According to HSEsol, NiS (R-3m, no. 166) has a density of states within about 0.2 eV of the Fermi level of 0.501 states/eV per atom and a mean Fermi velocity of 5.652 10⁵ m/s.

At the LDA level, Pt5GaP (P4/mmm, no. 123) ([110] axis strained uniaxially by -4.5%) shows a density of states within about 0.2 eV of the Fermi level of 0.215 states/eV per atom.

At the LDA level, Ti3NbAl4 (Pm, no. 6) shows a density of states within about 0.2 eV of the Fermi level of 0.655 states/eV per atom.

At the PBEsol level, TaPt8 (I4/mmm, no. 139) ([100] axis strained uniaxially by +0.8%) shows a density of states within about 0.2 eV of the Fermi level of 0.853 states/eV per atom, an energy relative to the unstrained cell of 0.717 meV/atom and a uniaxial stress, positive in tension of 1.942 GPa.

According to r2SCAN, Ca2La4Sn2AsN (I4/mmm, no. 139) has a density of states within about 0.2 eV of the Fermi level of 0.586 states/eV per atom.

At the HSE06 level, VNbMoP3 (R3, no. 146) shows a density of states within about 0.2 eV of the Fermi level of 0.395 states/eV per atom.

At the PBEsol level, Ti2TaMo3 (Cmmm) (-1% uniaxial strain along [100]) shows a density of states within about 0.2 eV of the Fermi level of 1.469 states/eV per atom, an energy relative to the unstrained cell of 0.446 meV/atom and a uniaxial stress, positive in tension of -0.874 GPa.

According to HISS, YMo2Si2C (P4/mmm, no. 123) has a density of states within about 0.2 eV of the Fermi level of 0.285 states/eV per atom.

At the optB88-vdW level, YPt2Ga3 (P6/mmm, no. 191) shows a density of states within about 0.2 eV of the Fermi level of 0.357 states/eV per atom.

At the optB88-vdW level, La2CdSi (Fm-3m, no. 225) shows a density of states within about 0.2 eV of the Fermi level of 0.771 states/eV per atom and a mean Fermi velocity of 3.319 10⁵ m/s.

According to HSE06, YRuAl2 (Cmcm, no. 63) has a density of states within about 0.2 eV of the Fermi level of 0.553 states/eV per atom.

At the HSE06 level, Mn2C (I4/mcm, no. 140) (remark: doubtful: it relaxed to a cell whose proportions differ from the given one's by over 8%) shows a density of states within about 0.2 eV of the Fermi level of 0.495 states/eV per atom, a spin polarisation near the Fermi level of -22.97 % and a largest spin moment on one atom of 3.637 μB.

According to WC, BaScAl (I4/mmm, no. 139) (remark: doubtful: the average over energy may be far from the value at the Fermi level itself, and can even change the other way) has a density of states within about 0.2 eV of the Fermi level of 0.780 states/eV per atom.

At the AM05 level, MgLaAg2Cu2 (P-3m1, no. 164) shows a density of states within about 0.2 eV of the Fermi level of 0.416 states/eV per atom.

At the LDA level, LaCo2SnSi (I4mm, no. 107) (in the LaCo2SiGe lattice) shows a density of states within about 0.2 eV of the Fermi level of 0.710 states/eV per atom.

At the r2SCAN level, CuCdSn2Sb4 (I-4, no. 82) shows a density of states within about 0.2 eV of the Fermi level of 0.388 states/eV per atom.

At the HSE06 level, NiCu (Pmma, no. 51) shows a density of states within about 0.2 eV of the Fermi level of 0.445 states/eV per atom and a mean Fermi velocity of 5.358 10⁵ m/s.

At the LDA+SOC level, La2PSe (P4/mmm, no. 123) (in the La2AsSe lattice) shows a density of states within about 0.2 eV of the Fermi level of 0.390 states/eV per atom and a mean Fermi velocity of 6.546 10⁵ m/s.

At the TPSS level, SnGe3 (P-4m2, no. 115) (under biaxial strain of +1% in the (001) plane) shows a density of states within about 0.2 eV of the Fermi level of 0.069 states/eV per atom, an energy relative to the unstrained cell of 1.564 meV/atom and a mean in-plane stress, positive in tension of 0.895 GPa.

According to LDA, Ni2Te (Cmcm, no. 63) has a density of states within about 0.2 eV of the Fermi level of 1.118 states/eV per atom.

According to r2SCAN, Ti2Co3Al (R-3m) has a density of states within about 0.2 eV of the Fermi level of 0.847 states/eV per atom.

According to PBEsol, Nb5Cu (P4/mmm) has a density of states within about 0.2 eV of the Fermi level of 1.001 states/eV per atom, a Drude plasma energy (mean over directions) of 5.970 eV, a Drude plasma energy (in the basal plane) of 6.402 eV, a Drude plasma energy (along c) of 4.994 eV, a resistivity times mean free path, ρλ (mean over directions) of 7.112 10⁻¹⁶ Ω m² and a resistivity times mean free path, ρλ (in the basal plane) of 6.067 10⁻¹⁶ Ω m².

According to r2SCAN, V2Sn (I4/mmm, no. 139) (under biaxial strain of -2% in the (100) plane) has a density of states within about 0.2 eV of the Fermi level of 0.601 states/eV per atom, a mean Fermi velocity of 3.470 10⁵ m/s, an energy relative to the unstrained cell of 9.397 meV/atom and a mean in-plane stress, positive in tension of -4.999 GPa.

According to optB88-vdW, CuInPbTe3Se (P1, no. 1) has a density of states within about 0.2 eV of the Fermi level of 0.260 states/eV per atom.

According to LDA, Ca3Al (Pm-3m, no. 221) (remark: doubtful) has a density of states within about 0.2 eV of the Fermi level of 1.455 states/eV per atom.

At the HSE06 level, HfRu2Si2 (I4/mmm, no. 139) shows a density of states within about 0.2 eV of the Fermi level of 0.230 states/eV per atom.

According to HSE06, Ta8MnMo (P-1, no. 2) (at 10 GPa) has a density of states within about 0.2 eV of the Fermi level of 0.695 states/eV per atom.

According to LDA, In2Sb (P63/mmc, no. 194) (in the In2Bi lattice) (remark: doubtful) has a density of states within about 0.2 eV of the Fermi level of 0.415 states/eV per atom.

According to r2SCAN, Ir2PtCuAl2 (C2) has a density of states within about 0.2 eV of the Fermi level of 0.451 states/eV per atom, a Drude plasma energy (mean over directions) of 5.711 eV and a resistivity times mean free path, ρλ (mean over directions) of 9.992 10⁻¹⁶ Ω m².

According to vdW-DF3-opt1, Hf3SSe4Te (P3m1, no. 156) ([11-20] axis strained uniaxially by -0.5%) has a density of states within about 0.2 eV of the Fermi level of 0.188 states/eV per atom.

According to r2SCAN, Ag8Al (I4/mmm, no. 139) (under biaxial strain of -1.5% in the (110) plane) has a density of states within about 0.2 eV of the Fermi level of 0.260 states/eV per atom, an energy relative to the unstrained cell of 2.288 meV/atom and a mean in-plane stress, positive in tension of -1.484 GPa.

According to r2SCAN, Pt2SiGe3 (P3m1, no. 156) has a density of states within about 0.2 eV of the Fermi level of 0.390 states/eV per atom.